Simulation summary

At the r²SCAN level, tetragonal Ge1 Li2 S4 Sr1 (space group #121) shows a density-of-states mass of the electrons of 0.45 mₑ, a density-of-states mass of the holes of 0.91 mₑ, an electrons' least distance to the next band, among the states near their edge of 2.08 eV, an electron mass in the lightest direction of 0.41 mₑ, an electron mass in the heaviest direction of 0.49 mₑ and a distance from the electrons' edge to the other spin's of 0.00 eV.

According to r²SCAN, hexagonal Ge4 O9 Tl2 (space group #176) has a volume of 14.1 Å³ per atom.

According to HSE, orthorhombic Al1 Ba1 La1 O4 (space group #62) has a volume of 13.6 Å³ per atom.

According to GGA-PBEsol, CeAl4 (space group I4/mmm) has a volume of 19.9 Å³ per atom.

At the r²SCAN+rVV10 level, trigonal C3 Hf4 In2 (space group #164) shows a magnetic moment of 0.00 μB per atom.

At the r²SCAN level, a tetragonal Ir3 Pd1 Si2(1 1 0) slab (space group #115) shows a surface energy of 2.23 J/m².

According to RPBE, Mo20FeSi42 (space group P2) (compare: mixture) has a volume in RPBE of 13.66 Å³ per atom, a formation energy in RPBE of -0.414 eV per atom and a largest moment on an atom in RPBE of 1.51 μB.

According to r²SCAN+rVV10, rhombohedral Bi2 Cl4 Zn1 (space group #167) has a shear modulus of 7 GPa and a Young's modulus of 18 GPa.

At the GGA-PBEsol level, tetragonal In1 Rh1 Sn1 Zr7 (space group #123) shows a formation energy of -0.42 eV per atom.

According to r²SCAN, Ca2MnAl2GeSi2 (space group P3m1) has a magnetic moment of 0.00 μB per atom.

At the HSE06 with spin-orbit coupling where it matters, over all directions level, yttrium zirconate pyrochlore shows an electron effective mass of 0.77 electron masses.

According to r²SCAN+rVV10, tetragonal Ag1 Al1 Si1 Te4 (space group #82) has a formation energy of -0.26 eV per atom.

According to HSE, monoclinic Al3 As2 Cs6 Ga1 Se6 (space group #4) has a calculated least direct gap of 2.44 eV and a calculated band gap with spin-orbit coupling of 2.44 eV.

According to r²SCAN+rVV10, triclinic Eu1 Ge15 Si1 Te31 (space group #1) (remark: the magnetic order is undecided) has a magnetic moment of 0.15 μB per atom.

According to r²SCAN, ilmenite-type calcium metaplumbate has a shear modulus of 48 GPa and a Young's modulus of 127 GPa.

At the r²SCAN level, orthorhombic Gd1 P1 Se1 (space group #62) shows a magnetic moment of 0.00 μB per atom.

According to RPBE, a tetragonal In5 Te2 Zr2(0 0 1) slab (space group #139) (slab: large) has an adsorption energy of H by RPBE of 0.41 eV, an adsorption energy of CO by RPBE of -0.62 eV and an adsorption energy of H less that of CO by RPBE of 1.03 eV.

At the HSE level, monoclinic Be2 Se3 Zn1 (space group #9) shows a calculated least direct gap of 3.83 eV.

At the r²SCAN level, orthorhombic B9 Mn8 Si2 V1 (space group #63) shows a surface energy of the lowest termination of the easiest face of 1.80 J/m², a work function of the lowest termination of the easiest face of 4.92 eV and a share of Si in the easiest face as seen from above of 88 %.

According to r²SCAN+rVV10, a neutral Te-site vacancy (V_{Te}) in tetragonal Ca4 Te5 Y1 (space group #139) has a change of the net moment by a vacancy of 0.00 μB.

According to r²SCAN, trigonal Ca1 Ge2 S2 (space group #164) has a formation energy of -1.09 eV per atom.

At the r²SCAN level, rhombohedral Os1 Re3 Y1 Zr1 (space group #160) shows a density of 14.43 g/cm³, a cohesive energy of 7.05 eV/atom and a states at Fermi level of 0.88 per eV per atom.

According to r²SCAN+rVV10, triclinic Ga2 K1 Na1 O12 Ti4 (space group #2) has an energy above competing phases of 44 meV/atom.

At the r²SCAN level, rhombohedral Ca1 In22 S48 Sc8 Tc1 (space group #146) shows a bulk modulus of 84 GPa.